DFT results

## Rb2Ga2PbSn (space group P4mm, no. 99)
TM results
remark: doubtful
reflectivity R(λ = 589 nm): 38.30 %
k (589 nm): 1.831

## Ag3GeS4 (space group Pmn21, no. 31), under uniaxial strain of +2% in the [001] direction
DFT-PBEsol results
reflectivity R(λ = 589 nm): 19.62 %
refractive index at 589 nm: 2.531
k (589 nm): 0.357
refractive index at 193 nm: 2.206
k (193 nm): 1.568

## CaGaNO (space group Pca21, no. 29)
DFT-HSE06 results
remark: doubtful
reflectivity R(λ = 589 nm): 11.67 %
k (589 nm): 0.000

## MnFe4Co4Ni (space group P4mm, no. 99)
DFT-r2SCAN results
remark: doubtful
reflectivity R(λ = 589 nm): 61.75 %
refractive index at 589 nm: 2.897
k (589 nm): 3.887
refractive index at 193 nm: 0.947
k (193 nm): 1.917

## Ag2YAsO4 (space group P2/m, no. 10), constrained to the Na2YAsO4 lattice
DFT-r2SCAN results
reflectivity R(λ = 589 nm): 32.76 %
refractive index at 589 nm: 3.515
k (589 nm): 0.725
refractive index at 193 nm: 1.894
k (193 nm): 1.254

## MoSnS2Te2 (space group P-3m1, no. 164), constrained to the ZrSnS2Te2 lattice
r²SCAN+rVV10 results
reflectivity R(λ = 589 nm): 33.78 %
refractive index at 589 nm: 3.309
k (589 nm): 1.192
refractive index at 193 nm: 1.191
k (193 nm): 1.778

## L12 TiAl3 (space group Pm-3m, no. 221), -1.5% (001) biaxial strain
DFT-r2SCAN results
reflectivity R(λ = 589 nm): 48.56 %
refractive index at 589 nm: 3.373
k (589 nm): 2.666
refractive index at 193 nm: 1.291
k (193 nm): 3.348

## MoIr (space group Pmma, no. 51)
DFT-PBEsol results
reflectivity R(λ = 589 nm): 60.83 %
refractive index at 193 nm: 1.017